With vdW-DF3-opt2, we obtain for antiperovskite Sc3InN a density of states within about 0.4 eV of the Fermi level of 0.472 states/eV per atom.
Calculations on an In substitutional on Hg (In_Hg) in Ag2HgSnS2Te2 (C2, monoclinic) (substitution level 1/4) with OFR2 (remark: doubtful: it includes the strain energy of another functional's geometry) yield a substitution energy of -0.39 eV.
With r2SCAN, we obtain for neutral antisite Mg on the Nb sublattice (Mg_Nb) in MgNbZn2 (P4/mmm, tetragonal) (32-atom supercell, elemental reference states) a defect formation energy of 0.45 eV.
Calculations on KIrSe2 (R-3m, rhombohedral) with r2SCAN (remark: doubtful) yield a hole mass (harmonic mean over directions) of 0.858 m_e.
With r2SCAN, we obtain for Mg2Sc2Ag3 (R-3m, rhombohedral) a volume of 20.5 Å³/atom.
Calculations on a neutral Si-on-Ti antisite in Ti2Si3C5 (Imm2) (50-atom cell, from the pure elements) with PBEsol (remark: doubtful: the cell isn't fully relaxed) yield a defect formation energy of -0.06 eV.
With EAM (force field), we obtain for TaCu2Co3Al3 (Amm2) (remark: doubtful: it relaxed to a cell whose proportions differ from the given one's by over 8%) a bulk modulus of 96 GPa.
Calculations on the (11-20) surface of Hf2PbC (P63/mmc) (5.0 Å film) with PBEsol yield a density of states within about 0.2 eV of the Fermi level of 0.722 states/eV per atom.
Experimentally, CdTe (F-43m) has an electron affinity of 4.5 eV (300 K). Calculations on the (10-10) face of wurtzite CdTe (film 11.9 angstroms in thickness) with PBEsol yield an electron affinity of 4.01 eV.
Calculations on the (10-10) surface of InAl2C (P63/mmc) (13.5 Å film) with LDA yield a density of states within about 0.2 eV of the Fermi level of 0.236 states/eV per atom.
With vdW-DF2, we obtain for Na4Al2Sc2Te5Se3 (Cm) (remark: doubtful: the gap is so narrow that the bands may be crossed or inverted) a calculated band gap of 0.10 eV.
Calculations on CaY2TiP4 (P2/m, monoclinic) with HSE06 yield a density of states within about 0.4 eV of the Fermi level of 0.118 states/eV per atom.